compound, system, functional, remark, result
Li solute atom at the [1-10]-axis Σ3 symmetric tilt CSL boundary on the (111) plane of bcc Mo, "Mo-site substitution at the loosest site, GB area per solute 0.69 nm²", r²SCAN, this method missed its lab check, "dopant or impurity segregation energy, bulk Mo substitutional site as zero (negative if trapped) -0.43 eV"
Sc at the coincidence interface of Mo(110) with N-terminated TiN(111), "one solute atom per 0.98 nm², matched at 14:13 surface cells, rotated by 0.8°, TiN strained by 0.2% and -2.7%", r²SCAN, "not checked against measurements; an idealized interface, with no sites tried inside the TiN", "E_seg at the most favorable segregation site, relative to a substitutional site in bulk Mo (negative if bound) -2.01 eV"
S at the Mo(110)/TaN(0001) coincidence interface with N-terminated WC-type TaN, "one solute per 1.05 nm² of interface, lattice-matched at 15:14 surface cells with a 0.4° twist, mismatch strain of 1.4% and -0.7% taken up by TaN", GGA-PBEsol, "not checked against measurements; an idealized interface, with no sites tried inside the TaN", "E_seg at the most favorable segregation site, relative to a substitutional site in bulk Mo (negative if bound) -0.43 eV"